Simulation summary

[DFT-PBEsol] tetragonal P42/nmc HfO₂ with Y and Nb substituting 6.25% and 6.25% of the cations, respectively, film constrained in plane to the (001) net of the polar phase, biaxially strained by -2%, own lowest-energy orientation, alloy modeled by one Hf₂₈Y₂Nb₂O₆₄ SQS (remark: not checked against measurements; the tetragonal cell is distorted, and is tetragonal only on average): ε_∞ (mean) = 5.16